Calculations on the etch step (*N)3Si(NH2) + HCl(g) → (*N)2SiCl(NH2) + *NH (HCl breaking the Si-N back bond) on amorphous Si3N4 with 4.3 NH2 and 4.3 NH per nm² (site with one Si atom initially bonded to four N atoms (1.73, 1.73, 1.79, 1.79 Å), 1.16 nm² surface cell) with rev-vdW-DF2//r²SCAN+rVV10 (remark: r2SCAN+rVV10 missed its lab check on barriers; a higher saddle may lie on the way; its edge-sharing tetrahedra may be unusually reactive; one patch of a glass that a learned potential made; one site of one small amorphous model; the saddle covers only a later part of the step; the surface is metastable, as it has a lower form) yield an activation barrier relative to the adsorbed state of 1.60 eV and a transition state energy with respect to the separated reactants of 0.34 eV.
Calculations on the etch step (*O)2SiF2 + HCl(g) → (*O)SiClF2 + *OH (HCl breaking the Si-O back bond; once the site has reacted with 2 HF) on clean α-quartz SiO2(0001) with siloxane-bridge termination (simulation cell of 1.44 nm²) with RPBE//r²SCAN+rVV10 (remark: r2SCAN+rVV10 missed its lab check on barriers) yield an activation barrier relative to the adsorbed reactants of 1.40 eV, a TS energy relative to isolated reactants of 1.47 eV, a back-reaction barrier of 1.00 eV and an overall reaction barrier, taken as the greatest climb from any state to one after it of 1.47 eV.
Calculations on the etch step (*Si)2SiBr2 + HBr(g) → (*Si)SiBr3 + *SiH (HBr breaking the Si-Si back bond; once the site has reacted with 1 Br2) on Si(100) 2×1 with both atoms of every dimer bearing one Br (surface area of 1.18 nm² per cell) with rev-vdW-DF2//r²SCAN+rVV10 (remark: r2SCAN+rVV10 missed its lab check on barriers; a higher saddle may lie on the way; a lower path may exist; includes the strain of a crowded layer; one ligand starts as a bridge to another atom; other bonds change too; the saddle covers only a later part of the step) yield an activation barrier relative to the adsorbed state of 2.31 eV, a transition state energy with respect to the separated reactants of 2.13 eV and an overall activation barrier (maximum energy increase from any state to a subsequent one) of 2.31 eV.
With RPBE//r²SCAN+rVV10, we obtain for the reaction O-H* + O-Si(SiCl3)Cl2* → (O)2Si(SiCl3)Cl* + HCl (later ligand exchange; following O-H* + Si2Cl6 → O-Si(SiCl3)Cl2* + HCl; the grafted Si is bonded to two O and one OH of the surface; SiCl3 = trichlorosilyl) on hydroxylated monoclinic HfO2(001), with 7.6 bridging OH per nm² (1.06 nm² cell) (remark: r2SCAN+rVV10 missed its lab check on barriers; the saddle covers only part of the step; the saddle may be that of another motion) an Ea of 1.37 eV.
Calculations on the reaction AsCl3(g) → AsCl2* + Cl* (dissociative adsorption) at the two atoms of one dimer (bare Ge and bare Ge) on otherwise H-terminated Ge(001)-(2×1) (A = 2.56 nm² per surface cell) with rev-vdW-DF2//r²SCAN+rVV10 (remark: r2SCAN+rVV10 missed its lab check on barriers; a barrierless path may exist) yield an activation barrier relative to the adsorbed state of 0.02 eV, an ETS relative to separated reactants of -0.54 eV, a reverse barrier height Eb,rev of 1.54 eV and an effective energy barrier (largest climb from any state to any later state on the path) of 0.02 eV.
With rev-vdW-DF2//r²SCAN+rVV10, we obtain for the reaction Cl* + H* → HCl(g) (recombinative desorption) at the two atoms of one dimer (Si-Cl and Si-H) on otherwise H-covered Ge(001)-2×1, with its top layer of Si (2.56 nm² cell) (remark: r2SCAN+rVV10 missed its lab check on barriers; no saddle was found) an activation energy Ea of 2.70 eV.
With HSE06-D3(BJ)//r²SCAN+rVV10, we obtain for the ligand transfer F* + Si(CH3)3(OCH3) → OCH3* + SiF(CH3)3, which hands OCH3 to a top Zn atom (originally bonded to 4 F and 1 O) on fluorinated hexagonal wurtzite (P6_3mc) ZnO(10-10) with 11.9 F/nm² (surface area of 1.34 nm² per cell) (remark: r2SCAN+rVV10 missed its lab check on barriers; a higher saddle may lie on the way; the surface is metastable, as it has a lower form) an activation barrier relative to the adsorbed state of 0.66 eV, a transition state energy with respect to the separated reactants of -0.13 eV, an Ea,rev (from the adsorbed products) of 0.94 eV and an overall energy barrier, desorption included (largest energy rise from any state to any later state) of 0.66 eV.
Calculations on the reaction O-H* + SnCl4 → O-SnCl3* + HCl (first ligand exchange) on hydroxylated β-Ga2O3 substrate, (010) face, OH site density 5.8 nm^-2 (terminal) and 5.8 nm^-2 (bridging) (A = 1.37 nm² per surface cell) with HSE06-D3(BJ)//r²SCAN+rVV10 (remark: r2SCAN+rVV10 missed its lab check on barriers) yield an activation barrier relative to the adsorbed state of 1.36 eV, an ETS relative to separated reactants of -0.53 eV and an activation energy of the reverse reaction starting from the adsorbed products of 0.10 eV.
With r²SCAN+rVV10, we obtain for the reaction GeH2(g) + Cl* → GeH2Cl* (insertion in a surface bond) at a surface Sn atom next to Ge on Ge(001)-(2×1)-Cl surface (A = 2.56 nm² per surface cell) (remark: not checked against measurements; no saddle was found; the barrier from the intact adsorbed state is unknown) an activation energy from the start of the reaction path of 0.00 eV.
With r²SCAN+rVV10, we obtain for the ligand transfer F* + Al(C2H5)3 → C2H5* + AlF(C2H5)2, which hands C2H5 to a top Zr atom (originally bonded to 6 F) on (-111) crystal plane of beta-phase ZrF4, as a surface (surface area of 1.80 nm² per cell) (remark: this method missed its lab check on barriers; a higher saddle may lie on the way; a lower path may exist) an activation barrier relative to the adsorbed state of 0.33 eV, a transition state energy with respect to the separated reactants of -0.77 eV and an Ea,rev (from the adsorbed products) of 0.15 eV.
With r²SCAN+rVV10, we obtain for the reaction S-H* + SiH3(NiPr2) → S-SiH3* + HNiPr2 (first ligand exchange) on zinc-blende-structure ZnS(110) with one H2S on each top Zn, two intact for every one split into SH and H (A = 1.22 nm² per surface cell) (remark: this method missed its lab check on barriers; a barrierless path may exist; a lower path may exist; the reference surface relaxed to a lower form) an activation barrier relative to the adsorbed state of 0.41 eV, an ETS relative to separated reactants of -0.06 eV and an activation energy of the reverse reaction starting from the adsorbed products of 0.61 eV.
With r²SCAN+rVV10, we obtain for the reaction Te (adatom) + As (top layer) → Te (top layer) + As (adatom) (an adatom's exchange into the top layer) on clean GaAs(110) surface (A = 1.35 nm² per surface cell) (remark: not checked against measurements) an activation energy Ea of 0.78 eV and a reverse barrier height Eb,rev of 0.51 eV.
With r²SCAN+rVV10, we obtain for the etch step CHF3(g) → CHF2 (on 1 Ni) + F (on 3 Ni) (CHF3 breaking its C-F bond) on bare Ni(111) (0.83 nm² cell) (remark: not checked against measurements) an activation barrier relative to the adsorbed state of 1.52 eV, a transition state energy with respect to the separated reactants of 1.27 eV, a transition-state energy relative to the final state, ETS − EFS of 1.85 eV and an overall activation barrier (maximum energy increase from any state to a subsequent one) of 1.52 eV.
Calculations on the reaction GeH4(g) → GeH3* + H* (dissociative adsorption; GeH3 goes to the In atom and H to the P atom) at the two atoms of one dimer (bare In and bare P) on clean InP(001) (2×4) surface reconstructed with mixed dimers (in-plane supercell area of 2.77 nm²) with RPBE//r²SCAN+rVV10 (remark: r2SCAN+rVV10 missed its lab check on barriers) yield an energy barrier relative to the adsorbed reactants of 0.84 eV, a TS energy relative to isolated reactants of 0.96 eV, an energy barrier in the reverse direction of 1.50 eV and an overall Ea (max. rise from any state to a later state) of 0.96 eV.
With r²SCAN+rVV10, we obtain for the reaction O-AlEt2* + H2O → O-AlEt(OH)* + C2H6 (co-reactant's ligand exchange; following O-H* + AlEt3 → O-AlEt2* + C2H6; the grafted Al is bonded to two O of the surface) on hydroxylated m-ZrO2(-111) surface with 4.5 nm⁻² of bridging OH (in-plane supercell area of 1.33 nm²) (remark: this method missed its lab check on barriers; a higher saddle may lie on the way; a lower path may exist; the barrier may be largely the molecule's release from another site) an energy barrier relative to the adsorbed reactants of 1.64 eV and a TS energy relative to isolated reactants of 0.25 eV.
With r²SCAN on r²SCAN+rVV10 geometries, we obtain for the reaction Si-O + H2 → Si-H + H-O of one molecule with one Si-O bond in amorphous-phase ZrSiO4 (mean of representative bonds, n = 3) (remark: barely checked against measurements; a learned potential made the glass; probably about 0.2 eV too low, to judge by coupled cluster on molecules; the search is unsure in glasses with a metal; at some sites the attacked bond doesn't fully break; at some sites it includes the molecule's move from another atom, where it may react more easily) an activation energy relative to the molecule's lowest-energy state next to the bond of 2.36 eV.
Calculations on the ligand transfer F* + AlCl(CH3)2 → Cl* + AlF(CH3)2, which hands Cl to a top In atom (originally bonded to 6 F; already with 2 Cl in place of as many F) on InF3 (01-12) surface (surface area of 1.17 nm² per cell) with RPBE//r²SCAN+rVV10 (remark: r2SCAN+rVV10 missed its lab check on barriers; no saddle was found; the ligand ends on another atom) yield an activation barrier relative to the adsorbed state of 0.59 eV.
Calculations on the etch step CH3Cl(g) → CH3 (on 3 W) + Cl (on 3 W) (CH3Cl breaking its C-Cl bond) on bare WC(0001), ending in W (0.88 nm² cell) with RPBE//r²SCAN+rVV10 (remark: not checked against measurements) yield an activation barrier relative to the adsorbed state of 0.34 eV, a transition state energy with respect to the separated reactants of 0.29 eV and a transition-state energy relative to the final state, ETS − EFS of 2.86 eV.
Calculations on the etch step (*Si)CH3 + *Si-H → *Si-*Si + CH4(g) (CH4 leaving, with a neighbour's H; once the site has reacted with 2 H2) on (000-1)-oriented 4H-SiC in which every outermost carbon atom carries one hydrogen atom (simulation cell of 0.98 nm²) with rev-vdW-DF2//r²SCAN+rVV10 (remark: r2SCAN+rVV10 missed its lab check on barriers; on the hexagonally stacked one of this polytype's two terraces) yield a reaction barrier of 1.22 eV.
Calculations on the reaction Cl(g) + H* → HCl(g) (abstraction by a radical) at a surface C atom on H-terminated 4H-SiC(000-1) (in-plane supercell area of 0.98 nm²) with HSE06-D3(BJ)//r²SCAN+rVV10 (remark: r2SCAN+rVV10 missed its lab check on barriers; a state is metallic, and so sensitive to the k-mesh; its electronic state is in doubt; no saddle was found; the surface has already gained unpaired spins) yield an energy barrier relative to the adsorbed reactants of 0.59 eV.
Calculations on the reaction NH2N(CH3)2(g) → NH2* + N(CH3)2* (dissociative adsorption; NH2 goes to the As atom and N(CH3)2 to the Ga atom) at two bonded surface atoms (bare Ga and bare As) on clean GaAs(110) surface (A = 1.35 nm² per surface cell) with HSE06-D3(BJ)//r²SCAN+rVV10 (remark: r2SCAN+rVV10 missed its lab check on barriers; a spin crossing wasn't calculated) yield an activation barrier relative to the adsorbed state of 1.95 eV, an ETS relative to separated reactants of 0.44 eV and a reverse barrier height Eb,rev of 1.68 eV.
With rev-vdW-DF2//r²SCAN+rVV10, we obtain for the ligand transfer F* + TiBr4 → Br* + TiFBr3, which hands Br to a top La atom (originally bonded to 9 F) on LaF3 (0001) surface (surface area of 1.33 nm² per cell) (remark: r2SCAN+rVV10 missed its lab check on barriers; a higher saddle may lie on the way; other bonds change too; the saddle may be that of another motion) an activation barrier relative to the adsorbed state of 0.38 eV, a transition state energy with respect to the separated reactants of -0.57 eV, an Ea,rev (from the adsorbed products) of 0.69 eV and an overall energy barrier, desorption included (largest energy rise from any state to any later state) of 0.99 eV.
Calculations on the reaction Ga(CH3)3(g) → Ga(CH3)2* + CH3* (dissociative adsorption; Ga(CH3)2 goes to the Sb atom and CH3 to the In atom) at two bonded surface atoms (bare In and bare Sb) on clean InSb(110) (1.80 nm² cell) with HSE06-D3(BJ)//r²SCAN+rVV10 (remark: r2SCAN+rVV10 missed its lab check on barriers) yield an activation barrier relative to the adsorbed state of 0.26 eV, an ETS relative to separated reactants of -0.54 eV, a reverse barrier height Eb,rev of 0.61 eV and an effective energy barrier (largest climb from any state to any later state on the path) of 0.26 eV.
Calculations on the etch step CH3Cl(g) → CH3 (on 1 O) + Cl (on 1 Al), with the surface's O-Al and O-Al formed, and O-Al parted (CH3Cl breaking its C-Cl bond) on unterminated a-Al2O3 slab (simulation cell of 1.11 nm²) with r²SCAN+rVV10 (remark: not checked against measurements; one patch of a glass that a learned potential made) yield an activation barrier relative to the adsorbed reactants of 0.97 eV, a TS energy relative to isolated reactants of 0.12 eV and a back-reaction barrier of 1.75 eV.
Calculations on the reaction N-H* + InMe3 → N-InMe2* + CH4 (first ligand exchange) on GaN (10-10) facet with one Ga–NH2 bond per top Ga and one N–H bond per top N (in-plane supercell area of 0.99 nm²) with RPBE//r²SCAN+rVV10 (remark: r2SCAN+rVV10 missed its lab check on barriers; a lower path may exist) yield an energy barrier relative to the adsorbed reactants of 1.35 eV, a TS energy relative to isolated reactants of 1.51 eV, an Ea,rev (from adsorbed products) of 1.73 eV and an overall activation energy (maximum energy increase from any state to any later state, including desorption) of 1.51 eV.